gaseous B(iPr)Cl2 by PBE0-D3(BJ) -> B-C distance (centre to ligand) 1.562 Å, B-Cl distance (centre to ligand) 1.753 Å, intrinsic atomic orbital charge on the central B 0.23 e, Bader charge on the central B 2.01 e
gaseous B(CH2Ph)Cl2, name: (benzyl)dichloroborane by ωB97X-D3(BJ) -> B-C distance (center to ligand) 1.567 Å, B-Cl distance (center to ligand) 1.751 Å, C-B-Cl angle 121 degrees, Cl-B-Cl angle 118 degrees
protolytic elimination of CH4 from B(CH3)3 + HCl to form BCl(CH3)2 in the gas phase by ωB97X-D3(BJ) -> B-C distance (reacting bond in the first reactant) 1.58 Å, B-C Mayer bond order (reacting bond in the first reactant) 1.19, Hirshfeld charge on the B in the first reactant 0.20 e, H-Cl distance (reacting bond in the second reactant) 1.28 Å, H-Cl Mayer bond order (reacting bond in the second reactant) 0.99
gaseous BMe2(NCO) by PBE0-D3(BJ) -> B-C distance (centre to ligand) 1.563 Å, B-N distance (centre to ligand) 1.431 Å, intrinsic atomic orbital charge on the central B 0.45 e, Bader charge on the central B 2.10 e
gaseous BMe3(NCMe)⁻, doublet, anion of: (acetonitrile)trimethylboron by ωB97X-D3(BJ) -> B-C distance (center to ligand) 1.642 Å, B-N distance 1.586 Å, C-B-C angle 111 degrees, smallest C-B-N angle 107 degrees, largest C-B-N angle 110 degrees
gaseous BMe(OtBu)⁻, singlet, anion of: (tert-butoxo)(methyl)boron by ωB97X-D3(BJ) -> B-C distance (center to ligand) 1.617 Å, B-O distance 1.408 Å, C-B-O angle 106 degrees
gaseous BMe(NH3)⁺, doublet, cation of: ammine(methyl)boron by ωB97X-D3(BJ) -> B-C distance 1.522 Å, B-N distance 1.561 Å, C-B-N angle 123 degrees
the transition state of the gas-phase ligand exchange Ti(CH3)Cl3 + BH3 → TiHCl3 + BH2CH3, singlet path by ωB97X-D3(BJ) -> B-C distance (forming bond) 2.70 Å, B-C Mayer bond order (forming bond) 0.09
gaseous BMe(PH3), name: methyl(phosphine)boron by ωB97X-D3(BJ) (remark: a ground state's spin is unsure) -> B-C distance 1.568 Å, B-P distance 1.802 Å, C-B-P angle 139 degrees
gaseous BMe2(OH) by PBE0-D3(BJ) -> B-C distance (centre to ligand) 1.569 Å, B-O distance (centre to ligand) 1.365 Å, intrinsic atomic orbital charge on the central B 0.50 e, Bader charge on the central B 2.13 e
prereaction complex for the ligand exchange Co(CH2CHCH2)(CO)3(g) + BH3(g) → CoH(CO)3(g) + BH2CH2CHCH2(g), singlet by ωB97X-D3(BJ) -> B-C distance (bond that the reaction forms) 3.18 Å, B-C Mayer bond order (bond that the reaction forms) 0.00
an intermediate of the gas-phase ligand exchange Rh(CH2CHCH2)(CO)2 + BH3 → RhH(CO)2 + BH2CH2CHCH2, singlet, with both the old and the new bonds by ωB97X-D3(BJ) -> B-C distance (bond that the reaction forms) 1.62 Å, B-C Mayer bond order (bond that the reaction forms) 1.02
gaseous BMe(NEtMe)⁻, singlet, anion of: (ethylmethylamido)(methyl)boron by ωB97X-D3(BJ) (remark: more diffuse functions might bind the anion more; the ion is at best metastable) -> B-C distance (center to ligand) 1.619 Å, B-N distance 1.440 Å, C-B-N angle 113 degrees